DFT results

an isolated pair of neutral Cu and Nb atoms (lowest electronic state found, spin-unrestricted) was studied in scalar-relativistic r²SCAN, where its expectation value of S² at a separation of 0.7 Å equals 6.04, its expectation value of S² at a separation of 0.8 Å equals 6.04, its expectation value of S² at a separation of 0.9 Å equals 6.04, its expectation value of S² at a separation of 1 Å equals 6.03, its expectation value of S² at a separation of 1.1 Å equals 6.03 and its expectation value of S² at a separation of 1.2 Å equals 6.02.

the reaction NH3* → NH2* + H* on Rh(211) was studied in harmonic transition-state theory on optB88-vdW//rev-vdW-DF2 (remark: the same calculation in rev-vdW-DF2 missed its lab check on barriers), where its log₁₀ of the forward rate constant kf (s⁻¹) at 200 °C equals 3.7, its log₁₀ of the forward rate constant kf (s⁻¹) at 300 °C equals 5.1, its log₁₀ of the forward rate constant kf (s⁻¹) at 400 °C equals 6.1, its log10 of the site-normalized backward rate constant in s⁻¹ at unit coverages, 300 °C equals 2.4 and its log10 of the reactive sticking coefficient at 300 °C equals -0.2.

Within LAK on r²SCAN geometries, an O atom (bonded to 2 In and 2 Zn; 3.17 Å from the defect) at interstitial H (charge +1; as a hydroxyl; nearest metals Ga at 2.5 Å, In at 2.7 Å, In at 2.8 Å, Ga at 3.1 Å and In at 3.1 Å) in amorphous InGaZnO4 (remark: such values missed their lab check; a learned potential made the glass) is found to have a nuclear quadrupole coupling constant C_Q of ¹⁷O of -2.98 MHz.

A Ga atom (neighbours O at 1.83, 1.83, 1.85 and 1.90 Å; nearest metal Ga at 2.98 Å; 3.55 Å from the defect) at interstitial H (charge 0; as H on metal; nearest metals Zn at 1.7 Å, Zn at 1.9 Å, Zn at 2.7 Å, In at 2.8 Å and Zn at 2.8 Å) in amorphous multicomponent oxide with In, Ga and Zn cations in a mole ratio of 1:3:2 was studied in HSE06 on r²SCAN geometries (remark: a learned potential made the glass; this method's Ga and In couplings were 30 to 70% too small in two measured radicals; the isotropic part lacks core polarization; this form is never the stable one in HSE06), where its A_iso(⁶⁹Ga) equals -13.9 MHz, its ⁶⁹Ga principal hyperfine coupling (smallest in magnitude) equals -12.1 MHz, its intermediate-magnitude principal value of the ⁶⁹Ga hyperfine tensor equals -14.4 MHz and its largest-magnitude ⁶⁹Ga A-tensor principal component equals -15.2 MHz.

Within transition-state theory on rev-vdW-DF2//r²SCAN+rVV10, the reaction [C5H14NSi]* + HfI4 → I* + [C5H14NSi]HfI3* at a full inhibitor layer of (dimethylamino)trimethylsilane (bound by SiMe3(NMe2) → SiC5H14N* + ½ H2; 2.0 per nm²) on bare W(110) slab (1.48 nm² supercell, gas pressure 10 Pa) (remark: not checked against measurements; the top may be a constrained point on the way into the layer; with estimated vibrations) is found to have a log10 k_fwd (k_fwd in s⁻¹, adsorbed reactant) at 250 °C of 1.0.

a lone aluminum adatom at a B step on Al(111) whose edge has silicon in every second site was studied in transition-state theory on PBEsol with r²SCAN+rVV10's prefactor (remark: the same calculation in r2SCAN+rVV10 missed its lab check on barriers; the added element's arrangement is assumed; only a scale, as the barrier is under 3 kT), where its k_terrace per path for hopping (T = 250 °C) equals 4.2e+11 s⁻¹ and its k_terrace per path for hopping (T = 400 °C) equals 6.9e+11 s⁻¹.

wurtzite Al0.83Sc0.17N containing 16.7 at.% yttrium relative to total cations (σ = 0, single SQS configuration, Al32Sc8Y8N48) was studied in HSE06, where its stiffened longitudinal acoustic velocity along c equals 8.43 km/s.

the gas-phase reaction VCl3(NMe2) → VCl3 + NMe2 was studied in PBE0-D3(BJ), where its V-N internuclear distance to the outgoing ligand in the undissociated reactant equals 1.785 angstrom, its cumulative Wiberg-Mayer bond order of the leaving ligand to the remaining fragment equals 1.23, its reciprocal of the compliance constant of the bond that breaks equals 386 N/m, its atoms-in-molecules (AIM) charge on the leaving ligand in the reactant equals -0.20 e and its electronic dissociation energy with fragments kept at their geometries in the reactant equals 295 kJ/mol.

Si_Co in CoSi (cobalt silicide) (P213) was studied in RPBE + defect scattering theory (remark: not checked against measurements; only the initial slope, as a whole at.% may add far less; may not be converged with the cell's size), where its Δρ0/c in the dilute limit equals 2200 μΩ cm per at.%.

D513 Cu2Al3(11-20) with one adsorbed C atom per cell (lateral cell area of 142 Å²) was studied in LAK + Boltzmann transport (remark: the same calculation in r2SCAN missed its lab check on pure metals; a wider cell would probably scatter more), where its complement of the specularity parameter, 1 - p (0 for specular scattering) equals 0.674, its current-direction-averaged slope of film resistivity versus inverse thickness per surface, thick-film limit equals 19.16 μΩ cm nm, its (ρ − ρ_bulk)·d per surface of a thick film, current parallel to [0001] equals 22.85 μΩ cm nm, its (ρ − ρ_bulk)·d per surface of a thick film, current parallel to [1-100] equals 15.45 μΩ cm nm, its non-specular (diffuse) scattering cross section per defect equals 49.8 Å² and its increase in ρt over the clean surface, normalized to 1 defect per nm² equals 14.16 μΩ cm nm.

wurtzite BeO containing 8.33 at.% magnesium relative to total cations (σ = 0, single SQS configuration, Be44Mg4O48) was studied in PBEsol (remark: not checked against measurements), where its a-axis length equals 2.746 angstrom and its cell parameter c equals 4.420 angstrom.

Within r2SCAN, tetragonal (P42/nmc) ZrO2 with Ce on 6.25% of the cation sites (clamped to the polar phase's (111) plane at +3% biaxial strain, in its own lowest orientation, one quasi-random Zr30Ce2O64 cell) (remark: not checked against measurements; the tetragonal cell is distorted, and is tetragonal only on average) is found to have a direction-averaged optical permittivity of 5.14.

H2O(ads) on TaSi2(10-12) with Si termination was studied in rev-vdW-DF2 (remark: this method missed its lab check), where its ΔE_ads (negative for stable adsorption) equals -0.43 eV.

Within r2SCAN, 2D SnSe (monolayer, SnS prototype) (under +1% biaxial strain, relaxed from a polar initial structure) (remark: not checked against measurements) is found to have a VBM relative to the vacuum level above of -4.841 eV and a conduction band minimum relative to the top vacuum level of -3.236 eV.

Ga-doped m-ZrO2 (P21/c), 12.5 cat% Ga, with 3.12% compensating O vacancies (coherent with the (001) plane of the polar phase at -2% biaxial strain, in its own most stable orientation, one SQS supercell (Zr28Ga4O62)) was studied in r²SCAN+rVV10, where its effective coordination number of gallium equals 5.5, its average first-shell bond length of Ga equals 1.977 angstrom, its effective coordination number of zirconium equals 6.4, its average first-shell bond length of Zr equals 2.118 angstrom, its effective coordination number of oxygen equals 3.3 and its average first-shell bond length of O equals 2.097 angstrom.

Within HSE06, P_Hf in monoclinic HfO2 (P21/c) (charge 0, spin 1/2, about C1 symmetry, nucleus: O with 1 P at 1.57 Å and 2 Hf at 2.22 to 2.26 Å, 1.57 Å from the atom with the most spin) (remark: this charge is never the stable one) is found to have a ¹⁷O isotropic hyperfine coupling constant of -37.5 MHz, an axial component of the ¹⁷O hyperfine tensor, (A∥ − A_iso)/2 of -16.8 MHz, a ¹⁷O CQ of -5.74 MHz, a η of 0.36, a net spin within the atom's Voronoi cell of 0.089 electrons and a s-projected spin magnetization within the atom's PAW sphere of 0.005 electrons.

Within r²SCAN+rVV10, the etch step (*Si)2(*SiF)CF → the surface without it + CF2(g) (CF2 leaving, with its neighbour's F; C in place of the reacting Si atom) on Si(100)(2×1) with two F atoms per dimer (one on each Si) (simulation cell of 1.18 nm²) (remark: for the first to leave a perfect terrace) is found to have a zero-point correction to the reaction energy (to the separated products) of -0.14 eV.

Within r²SCAN on r²SCAN+rVV10 geometries, a C atom (bonded to 2 H, C and Ru, and to Ru of the surface) of intact adsorbed (2,4-dimethylpentadienyl)(ethylcyclopentadienyl)ruthenium on (2×2)-O_hcp/Ru(0001) at θ_O = 0.25 (adsorbed at a surface density of 0.99 × 10¹⁴ per cm²) is found to have a C Bader charge (ground state) of -0.30 e, a net Bader charge of the core-ionized carbon atom, core-hole charge included of -1.22 e and an extra electrons in the adsorbate's Bader volumes with the core hole relative to the ground state (overestimate of charge transfer) of 0.60.

Within r²SCAN+rVV10//rev-vdW-DF2, bond scission in adsorbed SiF2I yielding SiF2* + I* on the Si/Ti-terminated (131) plane of the C54 polymorph of TiSi2 (Miller indices for a < b < c) (remark: the same calculation in rev-vdW-DF2 missed its lab check) is found to have an ETS − EIS, with the adsorbed reactant as initial state of 0.05 eV.

An F atom (in CF; bonded to C) of reacted CF2 (split into CF (on Ir and O) and F (on Ir)) on Ir(111)-(2×2) with 0.25 ML of O in fcc sites (adsorbed at a surface density of 0.98 × 10¹⁴ per cm²) was studied in PBEsol ΔSCF on r²SCAN+rVV10 geometries (remark: not checked against measurements; other products may be lower), where its F 1s XPS chemical shift referenced to F bonded to C in the free CF2 molecule after addition of the adsorbate-free surface's work function equals -3.72 eV.

Within r2SCAN, InGaZnO4 (R3m) with Zr on 25% of the Zn sites (3.1×10²¹ cm⁻³) (crystal with Ga and Zn in separate layers, periodic array of neutral dopants, at the undoped r2SCAN lattice, no spin-orbit coupling) (remark: not checked against measurements; the valence band edge is ill-defined) is found to have a mean energy of the lowest Zr d level in the conduction band (above the valence band edge) of 4.62 eV, a bottom of the lowest Zr d level in the conduction band (above the valence band edge) of 4.58 eV, a top of the lowest Zr d level in the conduction band (above the valence band edge) of 4.66 eV, a filling of the lowest Zr d level in the conduction band of 0.0 % and a share on Zr of the lowest Zr d level in the conduction band of 55 %.

Within r²SCAN with half a core hole, an O atom (neighbours In at 2.08 Å (which has 5 O), In at 2.13 Å (5 O), In at 2.13 Å (6 O)) in amorphous multicomponent oxide with In, Ga and Zn cations in a mole ratio of 2:2:1 (sample 1, generated by quenching, no defect introduced, smeared by 1 eV, energy axis anchored to the peak position measured for ZnO) (remark: not checked against measurements; a learned potential made the glass) is found to have an O K-edge absorption cross section at the 1st of 2 peaks of 1.00 Mb and an oxygen K-edge photoabsorption cross section at peak 2 of 2 of 0.79 Mb.

Within rev-vdW-DF2, HI adsorption on Ru/Si-terminated CsCl-type RuSi(110) is found to have a shortest I–Ru bond length between adsorbate and surface of 2.75 angstrom and an intramolecular I–H bond length of the adsorbed species of 1.65 angstrom.

single Cd atom on a pristine graphene monolayer without a substrate was studied in r²SCAN+rVV10 (remark: this method missed its lab check), where its adsorption energy at the most stable site, relative to the isolated atom (positive = bound) equals 0.18 eV, its transition-state energy relative to the isolated atom, for passage through the sheet equals 12.68 eV, its ΔE at the most stable site vs. bulk Cd equals 1.15 eV and its transition-state energy of through-layer migration, bulk cadmium as reference equals 14.01 eV.